Q: What does r2SCAN on HSE06 geometries give for N on O's site next to Ti on Mg's site in MgO [Fm-3m] (charge -1, spin 1, about C2 symmetry, nucleus: Mg with 1 N at 2.07 Å and 5 O at 2.13 to 2.15 Å, 2.93 Å from the atom with the most spin, mean of 2 alike) (remark: the isotropic part lacks core polarization)?
A: The ²⁵Mg isotropic hyperfine coupling constant is -0.47 MHz and the b(²⁵Mg) = (A∥ − a)/2 is -0.14 MHz.

Task: estimate the PBEsol on HSE06 geometries result for a pair made of an aluminum substitutional on gallium and a magnesium substitutional on gallium in β-Ga₂O₃ (charge 0, spin 1/2, on the Ga site with 6 O at a mean 2.00 Å and the Ga site with 6 O at a mean 2.00 Å, about C1 symmetry, nucleus: Mg with 6 O at 1.97 to 2.17 Å, part of the defect, 2.17 Å from the atom with the most spin) (remark: the isotropic part lacks core polarization).
Answer: ²⁵Mg isotropic hyperfine coupling constant 1.76 MHz and b(²⁵Mg) = (A∥ − a)/2 -0.12 MHz

Q: What does PBEsol on HSE06 geometries give for a pair made of a hafnium substitutional on aluminum and a magnesium substitutional on aluminum in w-AlN (charge +1, spin 1/2, about Cs symmetry, nucleus: Mg with 4 N at 1.99 to 2.18 Å, part of the defect, 2.18 Å from the atom with the most spin) (remark: the isotropic part lacks core polarization)?
A: The ²⁵Mg isotropic hyperfine coupling constant is 3.82 MHz and the b(²⁵Mg) = (A∥ − a)/2 is -1.44 MHz.

Q: What does r2SCAN on HSE06 geometries give for a pair made of a substitutional germanium atom and a substitutional magnesium atom in C [Fd3̄m, cubic] (charge -1, spin 1/2, about Cs symmetry, nucleus: Mg with 9 C at 1.81 to 2.22 Å and 1 Ge at 2.25 Å, part of the defect, 1.81 Å from the atom with the most spin) (remark: the isotropic part lacks core polarization)?
A: The ²⁵Mg isotropic hyperfine coupling constant is 4.33 MHz and the b(²⁵Mg) = (A∥ − a)/2 is -1.77 MHz.

Q: What does r2SCAN on HSE06 geometries give for Mg on Hf's site next to Sn on Hf's site in monoclinic HfO2 [P21/c] (charge -1, spin 1/2, about C1 symmetry, nucleus: Mg with 6 O at 2.01 to 2.25 Å, part of the defect, 2.17 Å from the atom with the most spin) (remark: this charge is never the stable one; the isotropic part lacks core polarization)?
A: The ²⁵Mg isotropic hyperfine coupling constant is 1.99 MHz and the b(²⁵Mg) = (A∥ − a)/2 is -0.19 MHz.

Q: What does DD-PBE0 on HSE06 geometries give for a pair made of a fluorine substitutional on oxygen and a magnesium substitutional on titanium in rutile (TiO₂) (charge 0, spin 1/2, about C1 symmetry, nucleus: Mg with 1 F at 2.01 Å and 5 O at 2.02 to 2.06 Å, part of the defect, 2.06 Å from the atom with the most spin) (remark: this charge is never the stable one; the isotropic part lacks core polarization)?
A: The ²⁵Mg isotropic hyperfine coupling constant is 2.40 MHz and the b(²⁵Mg) = (A∥ − a)/2 is -0.27 MHz.